- ordered Sn₀.₅Ge₀.₅Sb (R3m), Se_Sb (next to 1 Ge and 3 Sn), Se doping level: 25%: PW91 D(E) averaged from about 0.4 eV below to about 0.4 eV above EF 0.376 states/eV per atom
- GeSiW (C2/m), (100) surface plane, film thickness 12.4 Å: revPBE (remark: doubtful: it includes the strain energy of another functional's geometry) E_surf 1.8 J m-2